When the N-N pair (N_O–N_O) in anatase titania (charge +1, spin 1/2, about Cs symmetry, nucleus: Ti with 4 O at 1.88 to 1.93 Å and 2 N at 1.93 to 2.09 Å, 2.09 Å from the atom with the most spin) is calculated with PBEsol on HSE06 geometries (remark: hardly checked against measurements for such a metal; this charge is never the stable one; the orbital term is left out, and may be large), the axial ⁴⁷Ti hyperfine coupling b (A∥ = a + 2b) is 0.99 MHz.